r²SCAN predicts that an iron substitutional on palladium (Fe_Pd) in PdNaKSe2 (space group Cmc21) (substituted fraction x = 1/6) has a length of lattice vector a of 3.762 Å, a unit-cell parameter b of 11.53 Å, a lattice parameter c of 11.63 Å, a ⟨d_NN⟩ (dopant site, 4-fold coordination) of 2.519 Å and a volume change per atom of 0.563 %.
PBEsol gives a gadolinium substitutional on barium (Gd_Ba) in tetragonal barium tungstate (12.5% Gd-doped) a length of lattice vector a of 5.555 Å, a lattice parameter c of 12.33 Å, a ⟨d_NN⟩ (dopant site, 8-fold coordination) of 2.490 Å and a volume change per atom of -3.529 %.
r²SCAN predicts that Sr4Mg3Al (space group P4/mmm) has a length of lattice vector a of 4.099 Å, a lattice parameter c of 16.79 Å, a crystal density of 2.650 g/cc, a mean nearest-neighbour distance of 3.555 Å and a smallest interatomic separation of 3.454 Å.
r²SCAN gives Zn3Au2Ni3 (space group P-4m2) a length of lattice vector a of 3.753 Å and a lattice parameter c of 7.529 Å.